SiAs (I4mm, #107); GAM; density of states within about 0.2 eV of the Fermi level 0.207 states/eV per atom; mean Fermi velocity 14.60 10⁵ m/s; Drude plasma energy (mean over directions) 7.832 eV; Drude plasma energy (in the basal plane) 9.385 eV; Drude plasma energy (along c) 2.805 eV; resistivity times mean free path, ρλ (mean over directions) 11.64 10⁻¹⁶ Ω m²
CdNaTlO₂ (C2/m, #12); B3LYP (remark: without LO-TO splitting); top optical phonon 489 cm⁻¹